Simulation summary

Ag$_{4}$HfSe$_{4}$ in I$\bar{4}$2m, tetragonal by HSE06 → theoretical minimum direct band gap 2.32 eV, theoretical E$_{gap}$ with SO coupling 1.81 eV, theoretical minimum direct band gap with spin-orbit coupling 2.29 eV
FeGeAsO in Pmc21 by r2SCAN → mean Bader basin volume V$_{Bader}$ of Fe 12.6 Å^3, mean Bader basin volume V$_{Bader}$ of Ge 19.7 Å^3, mean Bader basin volume V$_{Bader}$ of As 25.3 Å^3, mean Bader basin volume V$_{Bader}$ of O 13.9 Å^3